First-principles data

Compound & System & Method & Remark & Result \\
\hline
the reaction Al(C2H5)(acac)* → Al(acac)* + C2H5* on Al/Cu-terminated η2-CuAl(001) (axes b < c < a) & acac: acetylacetonate & optB88-vdW//rev-vdW-DF2 & the same calculation in rev-vdW-DF2 missed its lab check; the barrier may be too low, as DFT didn't follow the whole path; a much lower path may exist & activation energy from the adsorbed reactant 1.76 eV \\
I2* → 2 I* on Ni/Si-terminated NiSi(111) at 13.0 O nm⁻² precoverage & simulation cell of 1.16 nm² in the surface plane & optB88-vdW//rev-vdW-DF2 & the same calculation in rev-vdW-DF2 missed its lab check on clean surfaces' barriers; the surface itself rearranges; the layer rearranges into a lower form than its reference; an adsorbed state may be short-lived; the layer has a lower arrangement that the search missed; counts from the reactant's rearranged layer; the top may be too high, as its layer is in a higher form than the reactant's; may include a further rebuilding of the surface; only an estimate, as no saddle converged & activation energy from the adsorbed reactant 0.38 eV \\
CH₃CH(CH₃)OH* dissociation to CH₃C(CH₃)OH* + H* on PF₃/Mo(110) with 3.6 PF₃ species/nm² & simulation cell of 1.12 nm² in the surface plane & rev-vdW-DF2 & this method missed its lab check on clean surfaces' barriers & activation energy from the adsorbed reactant 0.97 eV; transition-state destabilization relative to the clean surface, both energies referenced to the gas (positive = less stable) -0.26 eV \\
reaction Co(acac)2* → Co(CH3C(O)CHC(CH2)O)(acac)* + H* on Si-terminated CoSi2(111) precovered with 2.7 acac per nm² & 1.49 nm² cell, acac: acetylacetonate & RPBE//rev-vdW-DF2 & an adsorbed state may be short-lived; the barrier may be far too high, as the path may not begin at the reactant's lowest pose; the surface itself rearranges; the layer rearranges into a higher form than its reference, and a lower one may exist; the search may have missed a lower arrangement of the layer; the reactant is unbound in this method, so this means little & activation energy from the adsorbed reactant 2.63 eV \\